1. SrRhAl$_{4}$Si$_{2}$ (R$\bar{3}$m, No. 166): r2SCAN meta-GGA volume 20.2 Å3/atom
2. CaSn$_{2}$N$_{2}$ (R$\bar{3}$m, No. 166): r2SCAN meta-GGA volume 18.9 Å3/atom
3. BaY$_{3}$Te$_{4}$ (R$\bar{3}$m, No. 166): r2SCAN+rVV10 volume 32.2 Å3/atom
4. LiSi$_{2}$As$_{3}$ (Cmc2$_{1}$, No. 36): r2SCAN+rVV10 volume 21.4 Å3/atom